ordered MoS0.5Se1.5, two-dimensional crystal
functional: PBEsol
lowest optical phonon at the zone centre (negative if imaginary): 115.9 cm⁻¹

ordered InSe0.5S0.5 (P6_3mc, No. 186), pressure: 4 GPa
functional: PET-OMat-S+D3(BJ) (machine-learned potential)
lowest optical phonon at the zone centre (negative if imaginary): 27.87 cm⁻¹

R-phase BiFeO3
functional: SevenNet-l3i5 (machine-learned potential)
lowest optical phonon at the zone centre (negative if imaginary): 82.91 cm⁻¹

wurtzite InSb, -1.5% biaxial strain in (0001), no Poisson relaxation
functional: PET-OMAD-S+D3(BJ) (machine-learned potential)
lowest optical phonon at the zone centre (negative if imaginary): 26.77 cm⁻¹

ordered Ga0.5Al0.5Sb (R3m, No. 160)
functional: r²SCAN
lowest optical phonon at the zone centre (negative if imaginary): 46.36 cm⁻¹

ordered Si0.5Ge0.5 (P3m1, No. 156), (0001)-plane biaxial strain: +3.6%
functional: PBEsol
lowest optical phonon at the zone centre (negative if imaginary): 63.42 cm⁻¹

STe2Zn3 (Cmc2_1, No. 36)
functional: MACE-MPA-0+D3(BJ) (machine-learned potential)
lowest optical phonon at the zone centre (negative if imaginary): 45.07 cm⁻¹

Ir11Ni (P-6m2), at 6 GPa
functional: PBE
lowest optical phonon at the zone centre (negative if imaginary): 25.35 cm⁻¹

Cs4SnS4 (P-43m)
functional: PET-OMat-S (machine-learned potential)
lowest optical phonon at the zone centre (negative if imaginary): 23.92 cm⁻¹

ordered InP0.5As0.5 (P-4m2, No. 115), pressure: 4 GPa
functional: PBE
lowest optical phonon at the zone centre (negative if imaginary): 52.51 cm⁻¹

B3GaN2P2 (P3m1, No. 156)
functional: GFN1-xTB (tight binding)
lowest optical phonon at the zone centre (negative if imaginary): 119.5 cm⁻¹

AlPt (P-6m2, No. 187)
functional: PBE
lowest optical phonon at the zone centre (negative if imaginary): 193.7 cm⁻¹